Calculations on the bound O–vacancy pair, with the vacancy on the Nb site, in NbAl3 (I4/mmm, no. 139) (O coordinated by 4 Al, vacancy formation energy included, O referenced to O2 gas and removed Nb to elemental Nb) with PBEsol on rescaled r2SCAN geometries (remark: not checked against measurements) yield an energy of solution ΔE_sol (ZPE not included) of -0.98 eV and an energy of dissolution (r2SCAN ZPVE included) of -0.97 eV.
With r2SCAN meta-GGA, we obtain for the Cl–vacancy complex in Ta (Im-3m, no. 229) (Cl adjacent to 5 Ta, relative to the vacancy-free host and Cl2 gas) (remark: not checked against measurements) an energy of solution ΔE_sol (ZPE not included) of 1.48 eV and a zero-point-corrected energy of solution ΔE_sol of 1.50 eV.
Calculations on one He atom in GeS2 glass (deepest energy well in a single cell, centered 3.64 Å from the closest atom of the undisturbed matrix, with a closest contact of 3.65 Å between He and S) with rev-vdW-DF2 on r2SCAN+rVV10 geometries (remark: not checked against measurements; a learned potential made the glass) yield an energy of solution from the gas phase (negative if energetically favourable) of -0.05 eV.
With PBEsol on r2SCAN geometries, we obtain for an extra Al atom in hydrogenated amorphous silicon nitride (SiN:H) with 20% H (charge +2, Fermi level at mid-gap, mean over cells' lowest sites) (remark: not checked against measurements; the glass is a bond-switching model; charge or spin leaves the guest in some cells; the guest binds to a flaw of the glass in some cells) an E_sol (ref. bulk Al) of 1.60 eV and a solution energy relative to an isolated Al atom of -2.21 eV.
Calculations on one HF molecule in hydrogenated amorphous silicon nitride (a-SiN:H, 20 at.% H, Si44N62H26 supercell) (deepest energy well in a single cell, centered 2.15 Å from the closest atom of the undisturbed matrix, with a closest contact of 1.58 Å between H and N) with r2SCAN+rVV10 (remark: not checked against measurements; the glass is a bond-switching model; for the intact gas, which may also react with the glass) yield an energy of solution from the gas phase (negative if energetically favourable) of -0.93 eV and a zero-point correction to the dissolution energy of 0.05 eV.
Calculations on an extra Na atom in amorphous Ti37Al27C36 (relaxed from the largest voids, mean over sites) with PBEsol on r2SCAN geometries (remark: not checked against measurements; a learned potential made the glass; the glass settled further at some sites) yield an E_sol (ref. bulk Na) of 1.84 eV.
With rev-vdW-DF2 on r2SCAN+rVV10 geometries, we obtain for one Xe atom in amorphous SiCN:H dielectric whose H atomic fraction is 39% (represented by Si36N22C28H54) (deepest energy well in a single cell, centered 2.96 Å from the closest atom of the undisturbed matrix, with a closest contact of 3.05 Å between Xe and H) (remark: not checked against measurements; the glass is a bond-switching model) an energy of solution from the gas phase (negative if energetically favourable) of -0.39 eV.
With r2SCAN meta-GGA, we obtain for the bound O–vacancy pair, with the vacancy on the Ru site, in RuSi (Pm-3m, no. 221) (O neighbouring 2 Si and 1 Ru, vacancy creation included, O from H2O precursor giving off H2, Ru removed to its elemental phase) (remark: not checked against measurements) an energy of solution ΔE_sol (ZPE not included) of 3.67 eV and a zero-point-corrected energy of solution ΔE_sol of 3.45 eV.
Calculations on the bound B–vacancy pair, with the vacancy on the Al site, in CoAl (Pm-3m, no. 221) (B with 8 Co and 6 Al neighbors, incl. vacancy formation, μ_B from α-rhombohedral B, μ_Al from pure Al) with PBEsol on rescaled r2SCAN geometries (remark: not checked against measurements; run without spin, though r2SCAN would give the crystal moments) yield an energy of solution ΔE_sol (ZPE not included) of 1.92 eV.
With PBEsol on r2SCAN geometries, we obtain for the point defect Co_Zr in ZrN (Fm-3m, no. 225) (remark: not checked against measurements) a heat of solution of cobalt (references: bulk Co and bulk Zr) of 4.51 eV.
Calculations on one He atom in Ta2O5 glass (deepest energy well in a single cell, centered 2.55 Å from the closest atom of the undisturbed matrix, with a closest contact of 2.59 Å between He and O) with rev-vdW-DF2 on r2SCAN+rVV10 geometries (remark: not checked against measurements; a learned potential made the glass) yield an energy of solution from the gas phase (negative if energetically favourable) of 0.02 eV.
With r2SCAN+rVV10, we obtain for one Xe atom in amorphous silicon oxycarbide with 9% C and no H (modelled as Si42C10O64) (at one cell's lowest site, centred 3.55 Å from the nearest atom of the undisturbed glass, closest contact Xe to O 3.56 Å) (remark: not checked against measurements; the glass is a bond-switching model) an energy of solution from the gas phase (negative if energetically favourable) of -0.42 eV and a zero-point correction to the dissolution energy of 0.00 eV.
With PBEsol on r2SCAN geometries, we obtain for an interstitial Li in organosilicate glass (SiCOH) with a methyl-to-Si ratio of 1 (charge state +1, E_F at midgap, averaged over the lowest-energy site of each cell) (remark: not checked against measurements; the glass is a bond-switching model) an E_sol (ref. bulk Li) of -1.24 eV and a solution energy relative to an isolated Li atom of -2.92 eV.
Calculations on the point defect Cl_i in RhAl (Pm-3m, no. 221) (ground-state configuration, Cl adjacent to 2 Al and 4 Rh, Cl2 gas as the Cl reservoir) with r2SCAN+rVV10 on rescaled r2SCAN geometries (remark: not checked against measurements; the small cell strains the interstitial, raising its energy) yield an energy of solution ΔE_sol (ZPE not included) of 7.16 eV and an energy of dissolution (r2SCAN ZPVE included) of 7.21 eV.
Calculations on an additional indium atom in the amorphous TaN matrix (inserted into the largest voids, then relaxed, average over sites) with PBEsol on r2SCAN geometries (remark: not checked against measurements; a learned potential made the glass) yield an E_sol (ref. bulk In) of 1.52 eV.
Calculations on one CO2 molecule in a-Si:H with 10 at.% H (H12Si108 model) (deepest energy well in a single cell, centered 2.36 Å from the closest atom of the undisturbed matrix, with a closest contact of 2.32 Å between O and H) with rev-vdW-DF2 on r2SCAN+rVV10 geometries (remark: not checked against measurements; a learned potential made the glass; for the intact gas, which may also react with the glass) yield an energy of solution from the gas phase (negative if energetically favourable) of -0.21 eV.
With RPBE on r2SCAN geometries, we obtain for an additional iridium atom in the amorphous Ru50Ti50 matrix (inserted into the largest voids, then relaxed, average over sites) (remark: not checked against measurements; a learned potential made the glass) an E_sol (ref. bulk Ir) of -0.90 eV and a solution energy at the transition state of the lowest-barrier hop (bulk Ir reference) of 0.31 eV.
With r2SCAN meta-GGA, we obtain for an additional gold atom in the amorphous W4N matrix (inserted into the largest voids, then relaxed, average over sites) (remark: not checked against measurements; a learned potential made the glass) an E_sol (ref. bulk Au) of 1.30 eV.
With rev-vdW-DF2 on r2SCAN+rVV10 geometries, we obtain for one Cl2 molecule in OSG network (SiCOH) of composition Si32C16O48H32 whose bridging units are 25% CH2 (deepest energy well in a single cell, centered 2.44 Å from the closest atom of the undisturbed matrix, with a closest contact of 2.62 Å between Cl and H) (remark: not checked against measurements; the glass is a bond-switching model; for the intact gas, which may also react with the glass) an energy of solution from the gas phase (negative if energetically favourable) of -0.47 eV.
Calculations on one Xe atom in densified a-SiO2 (deepest energy well in a single cell, centered 2.77 Å from the closest atom of the undisturbed matrix, with a closest contact of 3.00 Å between Xe and O) with r2SCAN on r2SCAN+rVV10 geometries (remark: not checked against measurements; the glass is a bond-switching model) yield an energy of solution from the gas phase (negative if energetically favourable) of 1.23 eV.
With r2SCAN on r2SCAN+rVV10 geometries, we obtain for one triplet O2 molecule in organosilicate glass (SiCOH) with two methyl groups to three Si (modelled as Si27C18O45H54) (at one cell's lowest site, centred 3.13 Å from the nearest atom of the undisturbed glass, closest contact O to H 2.70 Å) (remark: not checked against measurements; the glass is a bond-switching model; the search can miss sites where the gas takes an electron or reacts) an energy of solution from the gas phase (negative if energetically favourable) of -0.10 eV.
Calculations on the point defect Pt_Si in Ti5Si3 (P63/mcm, no. 193) (rich conditions defined by equilibrium with the elemental solids or by vacancy formation energies falling to zero, other intermetallic or compound phases disregarded) with RPBE on r2SCAN geometries (remark: not checked against measurements; a lower electronic state may exist) yield a dissolution energy of Pt from bulk Pt (Ti-rich) of -1.57 eV and a dissolution energy of Pt from bulk Pt (Si-rich) of 0.44 eV.
Calculations on the point defect Au_Al in TiAl3 (I4/mmm, no. 139) (most stable of the symmetry-inequivalent sites) with optB86b-vdW on r2SCAN geometries (remark: not checked against measurements) yield a heat of solution of gold (references: bulk Au and bulk Al) of 0.10 eV.
With RPBE on rescaled r2SCAN geometries, we obtain for interstitial B in TiN (Fm-3m) (most stable site, B taken from B2H6 with release of H2) (remark: not checked against measurements) an energy of solution ΔE_sol (ZPE not included) of 4.84 eV and an energy of dissolution (r2SCAN ZPVE included) of 4.54 eV.